Calculated properties

[SevenNet-l3i5 (machine-learned potential)] Sc₅P₄Se [Immm, No. 71]: B0 = 98 GPa
[r2SCAN] Y₂S₂Se [Immm, No. 71]: B0 = 55 GPa